Calculated properties

Calculations on the V(Ge) defect in tetragonal germania (charge 0, spin 1, about Cs symmetry, nucleus: O with 1 O at 1.23 Å and 2 Ge at 2.13 to 2.17 Å, 1.23 Å from the atom with the most spin) with DD-PBE0 on HSE06 geometries (remark: a lower, rearranged state exists; the state is in doubt; the ground state is unsure) yield an isotropic hyperfine parameter a for ¹⁷O of -20.9 MHz, a uniaxial hyperfine constant b of the oxygen-17 nucleus (A∥ = a + 2b) of 23.3 MHz, an e²qQ/h for ¹⁷O of -12.3 MHz and a site spin magnetisation (Voronoi-cell integration) of 0.489 electrons.
With r2SCAN ΔSCF, we obtain for a Zn atom (with a share of the trapped electrons; neighbours O at 2.03, 2.03 and 2.04 Å; nearest metal Ga at 2.40 Å; 2.83 Å from the defect) at interstitial H (charge -1; as a hydroxyl; nearest metals Ga at 2.4 Å, Ga at 2.6 Å, Ga at 2.6 Å, Ga at 2.8 Å and Zn at 2.8 Å) in Ga-Zn-O in the amorphous phase (Ga:Zn at. ratio 5:1) (remark: not checked against measurements; a learned potential made the glass; it may ionize in a larger cell; metals trap two of the electrons, and in HSE06 such forms are almost never as stable as charge +1; includes a lasting rearrangement of the glass; without the cell's charged background, about 0.2 eV higher per unit of positive charge) a Zn 2p core-level binding energy shift relative to the Zn average in the defect-free film of -0.29 eV.
With ωB97M-V//ωB97X-D3(BJ), we obtain for the reactant complex of the gas-phase protolysis ZnCl2 + CH3OH → Zn(CH3O)Cl + HCl (singlet) (remark: not checked against measurements) a ΔH(298 K) relative to separated reactants of -72.1 kJ mol⁻¹.
With RPBE//r2SCAN+rVV10, we obtain for the etch step (*Ge)2SiCl2 + HCl(g) → (*Ge)SiCl3 + *GeH (HCl breaking the Si-Ge back bond; once the site has reacted with 1 HCl) on Si₀.₅Ge₀.₅(100)-2×1 with one Cl saturating the dangling bond of each dimer atom (Si site with initial bond lengths Si-Cl 2.05, 2.07 Å and Si-Ge 2.40, 2.41 Å, breaking the 2.41 Å bond, 1.22 nm² cell) (remark: not checked against measurements; includes the strain of a crowded layer; one random arrangement of the alloy) a pre-reaction adsorption energy (negative = favorable) of 0.08 eV and an energy change on forming the product from the separated reactants at the most favourable site identified of 0.15 eV.
With rev-vdW-DF2, we obtain for the reaction Ti(CH3C(CH2)CH3)Cl3* → TiCl3* + CH3C(CH2)CH3* on Al-terminated Al3Ti(110) (remark: this method missed its lab check; the barrier may be far too high, as the path may not begin at the reactant's lowest pose) an activation energy (Ea) relative to the adsorbed reactant state of 0.59 eV.
Calculations on the initially bare monoclinic HfO₂ (1̄11) surface at a HCl coverage of 6.9 nm⁻² (1.31 nm² surface cell) with r2SCAN+rVV10 (remark: a rebuilt layer, which a real surface needn't reach; from a provisional projection) yield an avg. ICOHP (Hf–O back bonds, intact), before modification, surface Hf binding 1 added Cl of -4.27 eV and a final-state average ICOHP of the unbroken back bonds to O of surface Hf atoms having 1 added Cl neighbours of -4.49 eV.
Calculations on the gas-phase reaction B(OEt)3 + H2O → B(OH)(OEt)2 + EtOH with ωB97M(2)//PBE0-D3(BJ) (remark: not checked against measurements; the barrier from the reactants' complex may be much higher) yield a single-step enthalpy barrier at 298 K from separated reactants of 94.7 kJ mol⁻¹.
Calculations on an O atom (bonded to 2 In, 1 Ga and 1 Zn; to 2 In and 1 Ga without the defect; 2.97 Å from the defect) at interstitial H (charge -1; as H on metal; nearest metals Ga at 1.5 Å, Zn at 2.5 Å, In at 2.6 Å, Zn at 2.9 Å and In at 3.3 Å) in amorphous InGaZnO₄ cooled from the melt at 270 K/ps with LAK on r2SCAN geometries (remark: such values missed their lab check; a learned potential made the glass; usually not the lowest form at this charge) yield a ¹⁷O QCC (C_Q) of 2.58 MHz.
With HSE06 ΔSCF on r2SCAN+rVV10 geometries, we obtain for a surface O atom (bonded to 2 Al, and to Hf of the adsorbate; accepting an H bond from O; level with the adsorbate-free surface's top heavy atom) beside the adsorbed product of the step O-H* + Hf(NEtMe)4 → O-Hf(NEtMe)3* + HNEtMe on hydroxylated α-Al2O3(0001), with 15.3 bridging OH per nm² (coverage 0.73 per nm²) (remark: its lab check passed, but had no case like this; the product may have lower forms) an O 1s core-electron binding energy (CEBE) from the adsorbate-free substrate's vacuum level on a scale anchored to one measured line of 533.27 eV and a ΔEB(O 1s) relative to the substrate line of -0.88 eV.
Calculations on the gas-phase dissociative ionization e⁻ + P(NMe2)2 → P(NMe2) + NMe2⁺ + 2 e⁻ with ωB97M-V//ωB97X-D3(BJ) (remark: not checked against measurements; a ground state's spin is unsure; the ion is taken intact, though it has a lower isomer) yield a thermodynamic threshold (T = 0 K) of 11.54 eV.
With optB88-vdW//rev-vdW-DF2, we obtain for the surface reaction CHCC_ads → CCC_ads + H_ads on single-crystal Mo(111) (remark: the same calculation in rev-vdW-DF2 missed its lab check) an activation energy (Ea) relative to the adsorbed reactant state of 1.30 eV.
With DFT-r2SCAN, we obtain for Ru (ruthenium) in P6₃/mmc (under uniaxial compression along [0001], all other stress components relaxed) a Ru–Ru bond length (most elongated bond, 0% compressive strain) of 2.704 Å, a Ru–Ru bond length (most elongated bond, 0.8% compressive strain) of 2.710 Å, a Ru–Ru bond length (most elongated bond, 2% compressive strain) of 2.718 Å, a Ru–Ru bond length (most elongated bond, 4% compressive strain) of 2.734 Å, a Ru–Ru bond length (most elongated bond, 6% compressive strain) of 2.753 Å and a Ru–Ru bond length (most elongated bond, 8% compressive strain) of 2.778 Å.